Hf3CuSi3 (C2/m)
functional: r²SCAN
density: 10.08 g/cm³
energy above competing phases: 8 meV/atom
cohesive energy: 6.08 eV/atom
states at Fermi level: 0.33 per eV per atom

AlCdAsSe (R3m)
functional: r²SCAN
density: 4.79 g/cm³
energy above competing phases: 15 meV/atom
cohesive energy: 3.20 eV/atom

Rb3SbSe3 (P213)
functional: r²SCAN
density: 3.81 g/cm³
energy above competing phases: -97 meV/atom
cohesive energy: 2.90 eV/atom

Sr2MnSn2O8 (C2/m)
functional: r2SCAN+U
density: 5.44 g/cm³
energy above competing phases: 26 meV/atom

Ti5Te8 (C2/m)
functional: r2SCAN+rVV10
density: 6.23 g/cm³
energy above competing phases: -9 meV/atom
cohesive energy: 4.27 eV/atom
states at Fermi level: 0.37 per eV per atom

FeCuO3 (R-3)
functional: r2SCAN+U+rVV10
density: 5.73 g/cm³
energy above competing phases: 75 meV/atom

scheelite HfGeO4
functional: r²SCAN
density: 8.45 g/cm³
energy above competing phases: -14 meV/atom
cohesive energy: 6.42 eV/atom

NaInO (C2/m)
functional: r²SCAN
density: 4.94 g/cm³
energy above competing phases: 100 meV/atom
cohesive energy: 3.35 eV/atom
states at Fermi level: 0.09 per eV per atom

PtBaH6 (R-3m)
functional: r²SCAN
density: 5.80 g/cm³
energy above competing phases: 75 meV/atom
cohesive energy: 3.19 eV/atom

P4O7Se (P-1)
functional: r2SCAN+rVV10
density: 2.79 g/cm³
energy above competing phases: 101 meV/atom
cohesive energy: 4.75 eV/atom

Ni2La3Ge2 (Immm)
functional: GGA-PBEsol
density: 7.08 g/cm³
energy above competing phases: 38 meV/atom
states at Fermi level: 0.93 per eV per atom

Zn2Zr4O (C2/m)
functional: r²SCAN
density: 6.92 g/cm³
energy above competing phases: 26 meV/atom
cohesive energy: 5.10 eV/atom
states at Fermi level: 0.87 per eV per atom